DFT results

Q: What does r2SCAN meta-GGA give for a substitutional Li impurity at the Ag site (Li_{Ag}) (site 2 of 3) in Ag-Cu compound Ag5Cu3 (No. 123) (1 of 20 replaced)?
A: The substitution energy E_sub is -0.39 eV.

Task: estimate the DFT (PBEsol) result for titanium tantalum aluminum nitride (TiTaAlN) (No. 187).
Answer: density of states N(E) averaged over approximately E_F ± 0.2 eV 0.419 states/eV per atom, shear modulus (VRH average) 117.7 GPa, Hill-averaged Young's modulus 293.1 GPa, elastic stiffness constant C11 326.8 GPa, elastic stiffness constant C12 126.5 GPa and elastic stiffness constant C13 118.3 GPa